As_Se in free-standing monolayer 2H-MoSe2 by r2SCAN+rVV10+SOC (remark: a carrier spreads over the cell; such values missed their lab check) -> acceptor ionization energy (0/1−) 0.39 eV, (0/1−) thermodynamic transition level below the conduction band edge 1.07 eV, ε(0/-1) − E_vac -5.09 eV
a-HfO2 with an OH site density of 6.7 sites/nm², reaction O-H* + MoCl5 → O-MoCl4* + HCl at a full inhibitor layer of butylphosphonic acid (bound by BuPO3H2 + OH* → PC4H10O3* + H2O; 3.3 per nm²), lateral cell area: 1.19 nm² by rev-vdW-DF2//r2SCAN+rVV10 (remark: not checked against measurements; a higher saddle may lie on the way; an unconfirmed saddle; one patch of a glass that a learned potential made) -> ETS relative to the separated reactants 0.48 eV, barrier height measured from the adsorbed state 1.00 eV, transition-state energy difference between the inhibited and uninhibited surfaces (inhibited − uninhibited, each at its best site) 2.12 eV
a shorted capacitor of tetragonal (P4mm) KNbO3 (001) between Ir-ended IrAl(001) electrodes, 17 cation planes thick, ending in KO, CsCl-type IrAl strained to fit the film, abrupt single-domain model, at the interface that the polarization points away from by r2SCAN+rVV10 (remark: not checked against measurements; the electrode is strained by up to 6.1%) -> interface distance d from the film's terminal cations to the electrode's first atomic layer 2.54 Å, rumpling of the electrode's first atomic plane 0.25 Å, Bader charge summed over the near half of the electrode, per interface area 1.76 e/nm², average net Bader charge of the outermost O in the film -1.10 e, max. height of film O above the film's terminating cation layer 0.42 Å
second transition state in the aqueous cleavage of the Ge-Ge bond of GeHF2-GeH3 (a cluster model of germanium) by HF, 3 further explicit waters, etchant at 1 mol/L, associative path; at this point: Ge-Ge breaks by B3LYP-D4/C-PCM (remark: the vibrations don't confirm a saddle) -> r(Ge–Ge_leaving) 3.560 Å, absolute value of the imaginary frequency 28 cm-1